formula; space group; method; result
Ba6Sn5O16; No. 139; r2SCAN; K0 142 GPa
Li6SrHf2Zr2N8; No. 166; r2SCAN; "modulus of elasticity in shear 124 GPa; Young's modulus 291 GPa"